Calculated properties

Within SCAN, MnPtNi$_{2}$ [P4/mmm, tetragonal] is found to have a theoretical E$_{gap}$ of 0.00 eV. Zn$_{2}$Cd$_{2}$SeS$_{3}$ [C2, monoclinic] (using the Mg$_{2}$Zn$_{2}$SeS$_{3}$ cell parameters) was studied in DFT (PBEsol), where its theoretical E$_{gap}$ equals 1.35 eV. Within HISS, Ge$_{2}$Sn$_{4}$SiC [Amm2, orthorhombic] is found to have a theoretical E$_{gap}$ of 0.00 eV. Within hybrid DFT (HSE06), MgLi$_{2}$Br$_{4}$ [Cmmm, orthorhombic] ([100]–[001] shear strain: +1.5%) is found to have a theoretical E$_{gap}$ of 5.82 eV. Within hybrid DFT (HSE06), TiHf$_{2}$S$_{3}$Se$_{3}$ [P3m1, trigonal] is found to have a theoretical E$_{gap}$ of 0.92 eV. Ti2S3Te [P3m1] was studied in r²SCAN+D3(BJ), where its theoretical E$_{gap}$ equals 0.00 eV. Within hybrid DFT (HSE06), CuIrSr$_{2}$N$_{2}$ [Pmmm, orthorhombic] is found to have a theoretical E$_{gap}$ of 0.00 eV. Within hybrid DFT (HSE06), TiNbMoCu [F-43m] is found to have a theoretical E$_{gap}$ of 0.00 eV. Cu$_{3}$Ga$_{2}$YO$_{6}$ [C2/m, monoclinic] was studied in AM05, where its theoretical E$_{gap}$ equals 1.30 eV. Within DFT (PBEsol), InPdTa [Cmcm, orthorhombic] is found to have a theoretical E$_{gap}$ of 0.00 eV. Zn$_{2}$AuMgSe$_{4}$ [I$\bar{4}$2m, tetragonal] (+2.4% biaxial strain parallel to (001)) was studied in BLYP, where its theoretical E$_{gap}$ equals 0.00 eV. NiCo$_{3}$ [P$\bar{6}$m2, hexagonal] was studied in hybrid DFT (HSE06), where its theoretical E$_{gap}$ equals 0.00 eV. Ta6Te3S [Amm2] (-2% uniaxial strain along [010]) was studied in HISS+SOC, where its theoretical E$_{gap}$ equals 0.00 eV. Cu2Ga2SeS3 [C2] was studied in HSEsol, where its theoretical E$_{gap}$ equals 1.99 eV. In the lab, CuGaS1.5Se0.5 (alloy, I-42d) shows an optical gap of 2.14 eV (temperature not clearly stated, probably 77 K, absorption). Al$_{4}$P$_{3}$As [R3m, rhombohedral] was studied in LAK, where its theoretical E$_{gap}$ equals 2.06 eV. Within DFT (r2SCAN), PdAu$_{3}$ [P6$_{3}$/mmc, hexagonal] is found to have a theoretical E$_{gap}$ of 0.00 eV.